Computed values

Compound & Space group & Case & Method & Remark & Result \\
\hline
MnNi3Te2Se2 & Cmm2 & - & LDA & - & density of states N(E) averaged over approximately E_F ± 0.2 eV 0.597 states/eV per atom \\
ZrNbMn4 & F-43m & up-up-down-down antiferromagnetic order & PBEsol & - & average volume per atom 13.2 Å3/atom \\
TiAu2Ga & P4/mmm & - & SevenNet-l3i5 (machine-learned potential) & doubtful: it relaxed to a cell whose proportions differ from the given one's by over 8%; without LO-TO splitting & ω_max(Γ) 255 cm⁻¹ \\
InAlB2As4 & I-42m & - & PBEsol & - & C33 173.6 GPa; C44 64.10 GPa; Poisson's ratio ν_H in the Hill approximation 0.250; hardness (Vickers, empirical estimate) 8.065 GPa; v_L (polycrystal) 5.629 km/s; polycrystalline shear wave velocity 3.249 km/s \\
C8H8O2Te2 & P-1 & - & LDA & - & calculated E_g^dir 0.794 eV \\
H4PbAsCl3 & R3 & - & PBEsol & doubtful & ⟨ε_∞⟩ 4.468; mean long-wavelength refractive index 2.114 \\
SrPbCo4C4 & I422 & - & r2SCAN & - & density of states N(E) averaged over approximately E_F ± 0.2 eV 0.474 states/eV per atom \\
CrRh2S4 & Fd-3m & - & r2SCAN & - & maximum site-projected spin moment 2.985 μ_B \\
GeSb4STe6 & P-3m1 & - & SCAN+rVV10 & - & average volume per atom 30.1 Å3/atom \\
NiPd3InSn & P3m1 & - & LDA & - & density of states N(E) averaged over approximately E_F ± 0.2 eV 0.480 states/eV per atom \\
Ta3B2 & P4/mbm & -4.5% (110) biaxial strain & LDA (VWN)+SOC & - & calculated VBM–CBM gap 0.00 eV \\
Zr4HfVN6 & C2/m & - & vdW-DF-C09 & - & calculated VBM–CBM gap 0.00 eV \\